Simulation summary

TaMoS2Se2 (space group P-6m2), -2% equibiaxial strain in (0001) / PBE+D3(BJ) / a-axis length 3.220 Å / c lattice constant 12.43 Å / density 7.425 g/cc / average nearest-neighbor distance ⟨dNN⟩ 2.487 Å / min. Se–1NN distance 2.559 Å / longest Se bond length in the first coordination shell 2.559 Å
SbGaSe2Te (space group C2/m) / r²SCAN+D3(BJ) / a-axis length 19.33 Å / b lattice parameter 3.923 Å / c lattice constant 6.933 Å / density 6.062 g/cc / average nearest-neighbor distance ⟨dNN⟩ 2.693 Å / interaxial angle β in the conventional cell 96.02 degrees